Computed values

Within r²SCAN molecular dynamics, the recoil ejection of SiHF from the surface of H-passivated Si0.5Ge0.5(100)-2×1 (one H on every dimer atom) after an uptake of 0.8 HF/nm² (COM kick to SiHF along the outward normal, E_recoil = 7.019 eV, 2 Si-Si bonds to slab, group's Si at depth 1.47 Å from topmost atom, A_cell = 1.22 nm², T = 0 K, one run) is found to have a rise of the SiHF (at 10.3 fs) of 0.530 Å, a rise of the SiHF (at 20.8 fs) of 1.02 Å, a rise of the SiHF (at 34.3 fs) of 1.53 Å, a rise of the SiHF (at 52.3 fs) of 2.02 Å, a rise of the SiHF (at 79.3 fs) of 2.51 Å and a rise of the SiHF (at 115.3 fs) of 3.02 Å.